{"formula": "Ba2ZnSc(BO3)3", "sg": "P-1, no. 2", "case": "holes in the valence band", "xc": "r²SCAN + SOC", "remark": "The holes are so heavy that they may hop rather than move in bands, which the calculation assumes", "absolute Seebeck coefficient S(T = 600 K) at doping level N = 1e+18 cm⁻³ [uV/K]": 794, "absolute Seebeck coefficient S(T = 600 K) at doping level N = 1e+19 cm⁻³ [uV/K]": 595, "absolute Seebeck coefficient S(T = 600 K) at doping level N = 1e+20 cm⁻³ [uV/K]": 397, "absolute Seebeck coefficient S(T = 600 K) at doping level N = 1e+21 cm⁻³ [uV/K]": 197}
{"formula": "CuHg2GaS4", "sg": "I-4, no. 82", "xc": "r2SCAN", "root mean square atomic displacement (S, ∥ c, 298 K) [angstrom]": 0.109, "√⟨u_⊥c²⟩ of S at 298 K [angstrom]": 0.105}
{"formula": "CdZnSe2", "sg": "Pmn21, no. 31", "xc": "r²SCAN+rVV10", "single-axis rms displacement u_rms (Cd, 298 K) [angstrom]": 0.140, "single-axis rms displacement u_rms (Zn, 298 K) [angstrom]": 0.122, "single-axis rms displacement u_rms (Se, 298 K) [angstrom]": 0.114}
{"formula": "Ba3Mo2O9", "sg": "R-3c, no. 167", "xc": "r2SCAN", "highest phonon frequency ω_max [cm^-1]": 845, "average phonon frequency [cm^-1]": 319, "θD (from mean phonon frequency) [K]": 612, "width of the largest phonon bandgap [cm^-1]": 110, "E_ZPE [meV/atom]": 59.3, "constant-volume specific heat (Cv, 298 K) [J/g·K]": 0.370}
{"formula": "ZnBeSe2", "sg": "Pmn21, no. 31", "xc": "r2SCAN", "frequency of the strongest Raman-active phonon [cm^-1]": 174, "percentage of the total Raman spectral area in the strongest line": 42, "scattering efficiency of the strongest Raman line [×10⁻⁹ per cm per sr]": 220, "total Raman scattering efficiency S [×10⁻⁹ per cm per sr]": 520, "average electronic dielectric constant": 5.99}
{"formula": "LaY15O24", "sg": "C2, no. 5", "case": "holes in the valence band", "xc": "r²SCAN + SOC", "remark": "The holes are so heavy that they may hop rather than move in bands, which the calculation assumes", "absolute Seebeck coefficient S(T = 600 K) at doping level N = 1e+18 cm⁻³ [uV/K]": 796, "absolute Seebeck coefficient S(T = 600 K) at doping level N = 1e+19 cm⁻³ [uV/K]": 598, "absolute Seebeck coefficient S(T = 600 K) at doping level N = 1e+20 cm⁻³ [uV/K]": 400, "absolute Seebeck coefficient S(T = 600 K) at doping level N = 1e+21 cm⁻³ [uV/K]": 204}
{"formula": "LaGeBO5", "sg": "P31", "case": "at 300 K", "xc": "r2SCAN", "κ_lat [W m-1 K-1]": 3.4, "phonon thermal conductivity of the isotopically pure crystal [W m-1 K-1]": 3.4, "phonon thermal conductivity κph in grains of size 100 nm [W m-1 K-1]": 2.5, "phonon thermal diffusivity [mm²/s]": 1.5, "isochoric volumetric heat capacity [MJ/(m³ K)]": 2.27, "specific-heat-weighted anharmonic phonon linewidth in percent of frequency": 2.1}
{"formula": "α-V2O5", "sg": "Pmmn", "xc": "r²SCAN+rVV10", "compressive thermal stress along a per unit temperature rise in a fixed cell at 300 K [MPa/K]": 0.98, "thermal pressure slope ∂Pth/∂T along b at 300 K [MPa/K]": 1.3, "c-axis thermal pressure coefficient at 300 K [MPa/K]": 1.7}
{"formula": "vacancy-ordered double perovskite rubidium hexabromotitanate(IV)", "case": "electrons as charge carriers", "xc": "HSE06 + SOC", "maximum S²σ/τ at 300 K [×10¹⁰ W/(m K² s)]": 21, "maximum S²σ/τ at 600 K [×10¹⁰ W/(m K² s)]": 28, "maximum S²σ/τ at 900 K [×10¹⁰ W/(m K² s)]": 27}
{"formula": "RbCuBr3", "sg": "I4/mmm", "xc": "r²SCAN+rVV10", "single-axis rms displacement u_rms (Rb, 0 K) [angstrom]": 0.060, "single-axis rms displacement u_rms (Cu, 0 K) [angstrom]": 0.053, "single-axis rms displacement u_rms (Br, 0 K) [angstrom]": 0.056}
{"formula": "LaYGa2O6", "sg": "Pmc21, no. 26", "case": "at 300 K", "xc": "r2SCAN", "phonon frequency at 50% of cumulative κ_lat (grain size 100 nm) [cm^-1]": 74, "phonon frequency at 90% of cumulative κ_lat (grain size 100 nm) [cm^-1]": 269}
{"formula": "K3GaS3", "sg": "P21/c, no. 14", "xc": "r²SCAN+rVV10", "√⟨u_a²⟩ of S at 298 K [angstrom]": 0.149, "b-axis RMS displacement of S at 298 K [angstrom]": 0.172, "root mean square atomic displacement (S, ∥ c, 298 K) [angstrom]": 0.135}